First-principles data

Zr3Mn2Cu in P4/mmm by DFT-r2SCAN → Bader volume averaged over Zr sites 17.2 Å³, Bader volume averaged over Mn sites 20.2 Å³, Bader volume averaged over Cu sites 19.1 Å³
CoPdTe4 in No. 12 by r2SCAN+rVV10 → hyperbolic bandwidth 0.00 eV, average interband ε₂ between 800 and 2500 nm 37
K3SnF9 in C2/c by DFT-r2SCAN → minimum F–F interatomic distance 1.71 Å, NN Sn–F separation 1.96 Å, NN K–F separation 2.60 Å
K2BaMgBr6 in No. 14 by r2SCAN+rVV10 → atomic volume 33 Å³ per atom
Sc3AsSe2 in C2/m by DFT-r2SCAN → NN Sc–As separation 2.66 Å, NN Sc–Se separation 2.72 Å
LiNiCr4Se8 in F-43m by DFT-r2SCAN → DOS(EF) 0.25 per eV per atom
BaCaIn2Sn2 in No. 164 by DFT-r2SCAN → DOS(EF) 0.36 per eV per atom
ZnAlAsSe in No. 160 by DFT-r2SCAN → arsenic 4p band centre (filled states only, valence band top at zero) -2.20 eV, Se 4p electron count per atom (filled states) 5.0, selenium 4p band centre (filled states only, valence band top at zero) -2.93 eV
Ta2NbO7F in No. 65 by DFT-r2SCAN → mean atoms-in-molecules (AIM) charge on Ta 3.10 e, mean atoms-in-molecules (AIM) charge on Nb 2.97 e, mean atoms-in-molecules (AIM) charge on O -1.20 e, mean atoms-in-molecules (AIM) charge on F -0.76 e
Pd8In2S in No. 71 by DFT-r2SCAN → magnitude of the S quadrupole coupling constant 3.22 MHz, highest zero-field quadrupole resonance frequency of the S nuclei 1.74 MHz
Ba3CdGe2O8 in No. 164 by DFT-r2SCAN → Ba 5p electron count per atom (filled states) 5.9, barium 5p band centre (filled states only, valence band top at zero) -10.41 eV, Cd 4d electron count per atom (filled states) 10, cadmium 4d band centre (filled states only, valence band top at zero) -6.14 eV, Ge 4s electron count per atom (filled states) 0.5, germanium 4s band centre (filled states only, valence band top at zero) -6.14 eV
K2HfTe3O12 in No. 166 by DFT-r2SCAN → effective hole mass parallel to the ab plane 6.0 m₀, hole eff. mass (c direction) 1.5 m₀